Task: estimate the DFT-r2SCAN result for the recoil ejection of SiH from the surface of Si(111), with one H on each top Si atom, then modified (added H: 1.7 per nm²) (entire SiH fragment knocked perpendicularly away from the surface, initially held by 3 Si–Si bonds with its Si atom 1.50 Å lower than the highest atom, lateral cell area 1.15 nm², 0 K).
Answer: mean length of its Si-Si bonds to the surface (before the kick) 2.38 Å, Si-H bond length within the group (before the kick) 1.50 Å and total Bader charge of the group (before the kick) 0.00 e